First-principles data

amorphous SiO<sub>2</sub> surface bearing 4.1 OH groups per nm², reaction [C2H3O2]* + Hf(MeCp)2Me(OMe) → Me* + [C2H3O2]Hf(MeCp)2(OMe) (Hf(MeCp)2Me(OMe) = methoxo(methyl)bis(methylcyclopentadienyl)hafnium) at a full inhibitor layer of acetic acid (bound by AcOH + OH* → C2H3O2* + H2O; 3.4 per nm²), 1.45 nm² cell, gas at 10 Pa
functional: transition-state theory on rev-vdW-DF2//r2SCAN+rVV10
remark: not checked against measurements; an unconfirmed saddle; one patch of a glass that a learned potential made; the separated products may be too high; the slab has a lower form; with estimated vibrations
lg(r<sub>net</sub> / s⁻¹) per site, competing pathways excluded, T = 150 °C: -17.5
lg(r<sub>net</sub> / s⁻¹) per site, competing pathways excluded, T = 250 °C: -14.8
lg(r<sub>net</sub> / s⁻¹) per site, competing pathways excluded, T = 350 °C: -12.9

insertion channel of the gas-phase SiH<sub>2</sub> + RhCl(CO)<sub>2</sub> reaction leading to Rh(SiH<sub>2</sub>Cl)(CO)<sub>2</sub>
functional: ωB97X-D3(BJ)
Rh–Cl interatomic distance for the bond that reacts in the first reactant: 2.24 angstrom
Mayer bond order (MBO) of the reactive Rh–Cl bond in the first reactant: 0.84
q<sub>Hirshfeld</sub>(Rh) in the first reactant: 0.27 e

a shorted capacitor of polar (Pca21) Hf0.5Zr0.5O2 (111) between Ru(0001) electrodes, 6 cation planes thick, ordered alloy, hcp Ru strained to fit the film, abrupt single-domain model, polarization counted from cubic fluorite, with 1 O removed for each outermost cation at its top interface, polarized toward the top interface
functional: PBEsol on r2SCAN+rVV10 geometries
remark: not checked against measurements; includes any change in the interface's reconstruction
energy of the oxygen-poor interface relative to the stoichiometric one (uncorrected, chemical potential set by O<sub>2</sub> at 0 K): 4.04 eV per O removed

bare Mo(110), Cl atom (bonded to 3 Mo of the surface; one of 2 alike) of the adsorbed product of the step SiH2Cl* → SiH2* + Cl* (earlier: SiH2Cl2 dissociates at its bond to Cl), coverage 0.89 per nm²
functional: r2SCAN+rVV10
remark: the product may have lower forms
closest Cl–Mo contact distance to the surface: 2.50 angstrom
longest Cl–Mo bond length to the surface: 2.61 angstrom
z − z(top heavy atom of the adsorbate-free surface): 1.9 angstrom

Si, Ta<sub>Si</sub> center, charge +1, Ta relaxed off the site
functional: r²SCAN
Ta self-force constant along the softest principal axis: 6.1 eV/Å²
middle eigenvalue of the on-site force-constant matrix of Ta: 19.6 eV/Å²
on-site force constant of Ta along the stiffest direction: 19.6 eV/Å²

gas-phase reaction CdF → Cd + F
functional: a collision-limit estimate on ωB97M-V//PBE0-D3(BJ)
remark: not checked against measurements
upper-bound log10 k(p→∞) at 200 °C, with k in s⁻¹: -13.8
upper-bound log10 k(p→∞) at 300 °C, with k in s⁻¹: -8.9
upper-bound log10 k(p→∞) at 400 °C, with k in s⁻¹: -5.4

amorphous In-Ga-Zn oxide (In:Ga:Zn = 2:1:2), O atom (bonded to 2 In, 1 Ga and 1 Zn; 2.76 Å from the defect) at an O vacancy holding one H (charge +1; as H on metal; the missing O was bonded to 3 In; nearest metals In at 2.1 Å, In at 2.1 Å, In at 2.6 Å, In at 3.3 Å and Zn at 3.5 Å)
functional: r²SCAN
remark: such values missed their lab check; a learned potential made the glass; the sign means little, as η is near 1
C_Q(¹⁷O): -3.38 MHz
quadrupolar asymmetry parameter η<sub>Q</sub>: 0.97

the gas-phase dissociative ionization e⁻ + SiCl3(NEtMe) → SiCl3⁺ + NEtMe + 2 e⁻
functional: B2GP-PLYP-D3(BJ)//ωB97X-D3(BJ)
remark: not checked against measurements
E<sub>th</sub> (thermochemical, 0 K): 11.98 eV